Calculated properties

## (001)-oriented BiCuS surface in P1
the study of adsorption in HSE06 (starting from r²SCAN's structures) results
ΔE_ads(HCOO) at the HSE06 level: -0.67 eV